Computed values

TiTaPtAl3 in Amm2; HSE06; lowest Γ-point phonon frequency excluding acoustic modes (imaginary reported as negative): 77.53 1/cm
Mg2CdTeO6 in R3, no. 146; r2SCAN; lowest Γ-point phonon frequency excluding acoustic modes (imaginary reported as negative): 114.9 1/cm; mean electronic dielectric constant ε∞: 3.632; long-wavelength index of refraction (isotropic average): 1.906; optical anisotropy Δn (ne − no): -0.007
LuScTe2BrCl in Pmm2, no. 25, +3% biaxial strain in the (001) plane, other dimensions held; HSE06+D3; lowest Γ-point phonon frequency excluding acoustic modes (imaginary reported as negative): 50.71 1/cm
Pd5SnAs in P4/mmm; PET-MAD-S 1.6 (machine-learned potential); lowest Γ-point phonon frequency excluding acoustic modes (imaginary reported as negative): 80.22 1/cm
NbTi3Sb2P2 in P3m1, no. 156; PBEsol; lowest Γ-point phonon frequency excluding acoustic modes (imaginary reported as negative): 99.83 1/cm
Cu2CdSnSTe3 in Cm, no. 8, at 1 GPa; r2SCAN; lowest Γ-point phonon frequency excluding acoustic modes (imaginary reported as negative): 45.92 1/cm
Pt2NiAl3 in R3m, +0.5% biaxial strain in the (11-20) plane; PBEsol; lowest Γ-point phonon frequency excluding acoustic modes (imaginary reported as negative): 70.84 1/cm
CsPdBr3 in C2/m, no. 12; r2SCAN; lowest Γ-point phonon frequency excluding acoustic modes (imaginary reported as negative): 23.75 1/cm; mean electronic dielectric constant ε∞: 3.533; long-wavelength index of refraction (isotropic average): 1.880
ZrSn2S2Se4 in P3m1, no. 156, -1.2% uniaxial strain along [0001]; rVV10; lowest Γ-point phonon frequency excluding acoustic modes (imaginary reported as negative): 21.30 1/cm
Sc2TaNbSe8 in C2, no. 5; r2SCAN; lowest Γ-point phonon frequency excluding acoustic modes (imaginary reported as negative): 63.26 1/cm
RhIn2 in Cmc2_1, no. 36, -1.5% uniaxial strain along [001]; HSE06; lowest Γ-point phonon frequency excluding acoustic modes (imaginary reported as negative): 31.84 1/cm
lithium hexachlorohafnate in R-3, no. 148, -3% uniaxial strain along [11-20]; r2SCAN+D3(BJ); lowest Γ-point phonon frequency excluding acoustic modes (imaginary reported as negative): 91.54 1/cm